DFT results

With evGW0@r2SCAN, we obtain for monoclinic Cu2ZnSiSSe3 in No. 8 (Cm order with 50% unlike pairs) a calculated E_gap of 1.59 eV. With PBEsol+D3, we obtain for orthorhombic BaMgLa2O5 in No. 71 a calculated E_gap of 2.58 eV. Calculations on tetragonal Cs2ScBr5 in No. 123 (on the lattice of Cs2ScCl5) with HSE12s yield a calculated E_gap of 4.14 eV. Calculations on rhombohedral PbInAsSe in No. 160 (on the lattice of CdInAsSe) with TASK yield a calculated E_gap of 0.00 eV. With WC, we obtain for orthorhombic Zr2PdSi2 in No. 71 (at 6 GPa) a calculated E_gap of 0.00 eV. With HISS, we obtain for Sr2Ca2Ga3GeN4 in Pm (on the lattice of Sr2Ca2Si3GeN4) a calculated E_gap of 0.00 eV. With r2SCAN+D3(BJ), we obtain for tetragonal NbF5 in No. 85 a calculated E_gap of 5.46 eV. With HSE06, we obtain for tetragonal Hf2Ti2IrCu in No. 123 (-2.4% biaxial strain in the (001) plane) a calculated E_gap of 0.00 eV. Calculations on trigonal ZrSn2PtS8 in No. 156 (+3% uniaxial strain along [1-100]) with HSE06 yield a calculated E_gap of 1.30 eV. Calculations on CuClI in P21/m with r2SCAN-L yield a calculated E_gap of 0.00 eV. Calculations on monoclinic AsS2 in No. 12 (+2% uniaxial strain along [010]) with GW (G0W0@r2SCAN) yield a calculated E_gap of 1.57 eV. Calculations on orthorhombic Tl2Ni3Se4 in No. 69 (+3.6% shear strain between [010] and [100]) with HSE06 yield a calculated E_gap of 0.95 eV. With HSE06+D3, we obtain for triclinic C4H5F3O3 in No. 2 a calculated E_gap of 6.88 eV. With TPSS, we obtain for monoclinic W2GePt3 in No. 8 a calculated E_gap of 0.00 eV. Calculations on trigonal BaAlAsPO8 in No. 156 with MVS yield a calculated E_gap of 0.00 eV. Calculations on rhombohedral Ag2Zn3Tl3 in No. 155 with r2SCAN+SOC yield a calculated E_gap of 0.00 eV.